Calculated properties

monoclinic PtTe5 (space group P2/m, monoclinic) | HSE06 | softest optical mode frequency at q = 0 (negative if unstable) 23.67 cm^-1
orthorhombic PbCd3Se3Te (space group Pmm2, orthorhombic), -1.5% biaxial strain parallel to (010) | r2SCAN | softest optical mode frequency at q = 0 (negative if unstable) 20.44 cm^-1 | relative permittivity εr (electronic contribution, averaged over directions) 6.822 | mean long-wavelength refractive index 2.612